First-principles data

Calculations on ordered BeSe0.5S0.5 (I-42d, tetragonal) (temperature: 300) with r²SCAN yield a lattice thermal conductivity along c at 300 K by the Boltzmann equation in r2SCAN of 61.38 W/(m K) and a rise in the lattice thermal conductivity in r2SCAN at 300 K with one isotope of each element of 20.3 %.